Simulation summary

Q: What does PBEsol + a Boltzmann size-effect model give for B2 ScAg in No. 221 (monocrystalline, zero surface specularity, mean over crystallographic orientations) (remark: not checked against measurements; its bulk resistivity comes from a calculation that missed its lab check)?
A: The electrical resistivity as a 5 nm thin film at 295 K is 31.4 uOhm cm, the electrical resistivity as a 10 nm thin film at 295 K is 26.0 uOhm cm, the electrical resistivity as a 20 nm thin film at 295 K is 23.4 uOhm cm and the electrical resistivity as a 50 nm thin film at 295 K is 22.0 uOhm cm.

Q: What does r2SCAN + a Boltzmann size-effect model give for ditantalum silicide (Ta2Si) in No. 140 (monocrystalline, zero surface specularity, mean over crystallographic orientations) (remark: not checked against measurements; its bulk resistivity comes from a calculation that missed its lab check)?
A: The electrical resistivity as a 5 nm thin film at 295 K is 54.9 uOhm cm, the electrical resistivity as a 10 nm thin film at 295 K is 46.1 uOhm cm, the electrical resistivity as a 20 nm thin film at 295 K is 41.7 uOhm cm and the electrical resistivity as a 50 nm thin film at 295 K is 39.3 uOhm cm.